DFT results

Ba2RuH6 [Fm-3m] by HSE06 -> calculated Eg (direct) 3.43 eV
Sm3Ga5HfO14 [P1] by r²SCAN -> ρ_calc 6.82 g/cm³, decomposition energy ΔEd (compound minus competing phases) 64 meV/atom